{"formula": "Y substituting for Al at the (10-14) twin boundary in corundum Al2O3", "case": "substituting on the most compressed Al site, charge 0, one solute atom per 0.67 nm²", "xc": "DFT-r2SCAN", "remark": "not checked against measurements", "E_seg relative to a substitutional site in bulk Al2O3 (negative if bound) [eV]": 0.47}